Calculated properties

Crystal; Space group; Functional; θD from the mean sound velocity [K]
ordered Mg0.5Zn0.5Se; Cm; PET-OMat-S (machine-learned potential); 256.1
K2GaYO4; P2/m; DFT (PBEsol); 457.7
RhAs2; P2_1/c; DFT (r2SCAN); 431.0
MgTiAuAg; F-43m; DFT (PBEsol); 279.6
CrMnAl; I4mm; hybrid DFT (HSE06); 698.4
Ti3MoC3N; Amm2; DFT (PBEsol); 891.8
ordered YPd2Sn0.5Si1.5; Amm2; DFT (PBEsol); 298.9
V5Pt; Cmmm; hybrid DFT (HSE06); 437.7